Computed values

rSCAN run on ordered PbS0.8Se0.2(010) surface [C2/m], 4.3 Å thick finished: electron affinity (EA) = 3.07 eV
DFT-LDA run on W2MoVS8 [Pmm2], aluminum atom occupying a tungsten lattice site (site 2 of 2), 1 of 4 replaced (remark: doubtful: it includes the strain energy of another functional's geometry) finished: substitutional energy = 2.51 eV